With r2SCAN+U, we obtain for NdMg2FeO6 (Pc) an E_form of -2.51 eV per atom. Calculations on Cs3OCl (Pm-3m) with r2SCAN yield an E_form of -1.50 eV per atom. Calculations on Y3GaN2 (P63/mmc) with r2SCAN yield an E_form of -1.44 eV per atom. Calculations on Mg4MnTe5 (I-4) with r2SCAN+rVV10 yield an E_form of -0.93 eV per atom. With r2SCAN+rVV10, we obtain for Cs2PbCl6 (Fm-3m) an E_form of -1.69 eV per atom. Calculations on okayamalite (Ca2SiB2O7) with r2SCAN yield an E_form of -3.08 eV per atom. With r2SCAN, we obtain for GaSiO3 (P1) (spin-restricted) an E_form of -2.41 eV per atom. With r2SCAN, we obtain for NbMnB3 (Cmcm) an E_form of -0.65 eV per atom. With r2SCAN, we obtain for Sc3Co2Ga9 (Immm) an E_form of -0.48 eV per atom. Calculations on P2TeSe2 (C2/m) with r2SCAN+rVV10 yield an E_form of 0.04 eV per atom. With HSE06, we obtain for Ba3La(CN2)2F5 (Cm) an E_form of -2.42 eV per atom. With r2SCAN, we obtain for orthorhombic BaSiO3 an E_form of -3.23 eV per atom. Experimentally, it has a formation enthalpy of -1623.6 kJ/mol (298 K).